DFT results

With PBEsol on r2SCAN geometries, we obtain for an extra La atom in amorphous ZrB2 (relaxed from the largest voids, mean over sites) (remark: the same calculation in r2SCAN missed its lab check; a learned potential made the glass; other atoms move most in some hops; single hops understate the barrier to diffusion) a barrier of the easiest single hop of 2.37 eV and a solution energy at the easiest hop's saddle (against bulk La) of 4.21 eV.